Y3Ru2Al (P4/mmm, #123)
functional: DFT-PBEsol
D_calc: 6.759 g/cm3
average distance from each atom to its closest neighbor: 2.928 angstrom
cell length a: 3.424 angstrom
unit-cell parameter c: 10.39 angstrom
average distance from the Al site to its 14 nearest neighbors: 3.245 angstrom

NaGaSb (C2/m, #12)
functional: DFT-PBEsol
D_calc: 4.280 g/cm3
average distance from each atom to its closest neighbor: 2.762 angstrom
cell length a: 10.14 angstrom
b-axis length: 4.325 angstrom
unit-cell parameter c: 7.676 angstrom
lattice angle β of the conventional cell: 98.46 °

In4GaAs5 (I-4, #82)
functional: DFT-r2SCAN
D_calc: 5.509 g/cm3
average distance from each atom to its closest neighbor: 2.552 angstrom
cell length a: 9.511 angstrom
unit-cell parameter c: 6.021 angstrom
average distance from the As site to its 4 nearest neighbors: 2.608 angstrom

CsBiS2 (R3m, #160)
functional: DFT-PBEsol
D_calc: 5.676 g/cm3
average distance from each atom to its closest neighbor: 2.984 angstrom
cell length a: 4.133 angstrom
unit-cell parameter c: 24.08 angstrom
average distance from the Cs site to its 6 nearest neighbors: 3.431 angstrom

Zr4PbSiN2 (P2/m, #10)
functional: DFT-PBEsol
D_calc: 7.880 g/cm3
average distance from each atom to its closest neighbor: 2.387 angstrom
cell length a: 5.603 angstrom
b-axis length: 3.259 angstrom
unit-cell parameter c: 7.614 angstrom
lattice angle β of the conventional cell: 107.8 °

MgSnSe2 (P4/mmm, #123)
functional: DFT-r2SCAN
D_calc: 5.145 g/cm3
average distance from each atom to its closest neighbor: 2.895 angstrom
cell length a: 4.096 angstrom
unit-cell parameter c: 5.790 angstrom
average distance from the Sn site to its 6 nearest neighbors: 2.896 angstrom

BaCa2Cu2Si2 (R-3m, #166)
functional: DFT-r2SCAN
D_calc: 3.556 g/cm3
average distance from each atom to its closest neighbor: 2.735 angstrom
cell length a: 4.177 angstrom
unit-cell parameter c: 37.16 angstrom
average distance from the Si site to its 3 nearest neighbors: 2.411 angstrom

VTiNbS6 (Cm, #8)
functional: rev-vdW-DF2
D_calc: 3.860 g/cm3
average distance from each atom to its closest neighbor: 2.410 angstrom
cell length a: 17.01 angstrom
b-axis length: 3.277 angstrom
unit-cell parameter c: 6.225 angstrom
lattice angle β of the conventional cell: 107.8 °

LiNaBi2Te4 (Imma, #74), Imma order with 46% unlike pairs
functional: DFT-r2SCAN
D_calc: 6.334 g/cm3
average distance from each atom to its closest neighbor: 3.142 angstrom
cell length a: 8.891 angstrom
b-axis length: 8.959 angstrom
unit-cell parameter c: 12.62 angstrom

ZrV2Te4 (C2/m, #12)
functional: DFT-PBEsol
remark: not the ground state
D_calc: 6.853 g/cm3
average distance from each atom to its closest neighbor: 2.748 angstrom
cell length a: 14.10 angstrom
b-axis length: 3.968 angstrom
unit-cell parameter c: 7.013 angstrom
lattice angle β of the conventional cell: 119.7 °

C4H9NS3 (P2_12_12_1, #19)
functional: HSE06+D3
D_calc: 1.348 g/cm3
average distance from each atom to its closest neighbor: 1.200 angstrom
cell length a: 6.093 angstrom
b-axis length: 8.097 angstrom
unit-cell parameter c: 16.71 angstrom
mean first-shell distance at the S site: 1.555 angstrom

LaSc6GaN8 (C2/m)
functional: DFT-r2SCAN
D_calc: 5.003 g/cm3
average distance from each atom to its closest neighbor: 2.161 angstrom
cell length a: 10.35 angstrom
b-axis length: 4.671 angstrom
unit-cell parameter c: 8.998 angstrom
lattice angle β of the conventional cell: 115.7 °